Compound & Symmetry & Case & Functional & Remark & Work function [eV] \\
\hline
Heusler MnFe2Al & Fm-3m & (110) surface, 7.9 Å film & r²SCAN+rVV10 & not the ground state; doubtful & 4.79 \\
cubic Mg$_{6}$Ga$_{2}$N & Fm$\bar{3}$m, cubic & (111) slab, 14.9 Å film & MS-PBEl & - & 3.84 \\
monoclinic LaPd$_{2}$Sn$_{2}$ & C2/m, monoclinic & (010) slab, 13.6 Å film & DFT-r2SCAN & - & 3.96 \\
Y2ZnSn & P21/m & (010) surface, 6.3 Å film & DFT-PBEsol & - & 3.51 \\
La2BiTe & I41/amd & (001) surface, 9.7 Å film & DFT-HSE06 & doubtful & 3.02 \\
Heusler InAu2Pr(110) slab & - & 5.0 Å thick & LDA+U & - & 3.87 \\
ZrRh$_{2}$ & - & thin (100)-oriented layer, about 11 Å thick, with Ru for the outermost Rh & DFT-HSE06 & doubtful: this k-mesh is coarse for a metal & 3.89 \\
tetragonal Ir$_{4}$Rh & I4/m, tetragonal & (110) slab, 12.8 Å film & DFT-r2SCAN & - & 5.06 \\